Simulation summary

We ran HISS on a (100)-oriented surface of ordered In0.2Ga0.8P0.8Sb0.2 (Imm2, no. 44) (6.0 Å thin film) and found that its electron affinity is 4.60 eV.

We ran HSE06@PBE on a (11-20)-oriented surface of ordered ZnS0.5Te0.5 (R3m, no. 160) (6.1 Å thin film) and found that its electron affinity is 3.41 eV.

When a (110)-oriented surface of CsVCl6 (F-43m, no. 216) (17.7 Å thin film) is calculated with PBEsol, the electron affinity is 6.23 eV.

We ran LDA on the (11-20) surface of K2CuIrH6 (P-3m1) (5.6 Å film) and found that its electron affinity is 1.75 eV.

We ran PBEsol on a (010)-oriented surface of SrN6 (Fddd, no. 70) (5.7 Å thin film) and found that its electron affinity is 1.99 eV.

When neutral antisite selenium on the tin sublattice (Se_Sn) (next to 4 S and 2 Se) in a sheet of Sn3S2Se4 (calculated in a cell of 27 atoms) is calculated with PBEsol, the electron affinity is 5.09 eV.

When Br substituting for I (site 1 of 2) in a sheet of ZrI2 (1 in 24) is calculated with PBEsol, the electron affinity is 3.69 eV.

When a (100)-oriented surface of AgZnPS4 (I-4, no. 82) (8.5 Å thin film) is calculated with PBEsol, the electron affinity is 3.73 eV.

We ran LDA on an isolated sheet of indium sulfide (Pbam, no. 55) (layer number N = 1) and found that its electron affinity is 4.63 eV.

We ran HSE06+D3 on an isolated sheet of ZrGeSeTe3 (Cmc2_1, no. 36) (N = 2 layers) and found that its electron affinity is 3.79 eV.

We ran SCAN+rVV10 on a (110)-oriented surface of rock-salt radium oxide (10.0 Å thin film) and found that its electron affinity is 1.29 eV.

When a (100)-oriented surface of Cs2TeCl4Br2 (I4/mmm, no. 139) (7.5 Å thin film) is calculated with LDA, the electron affinity is 3.89 eV.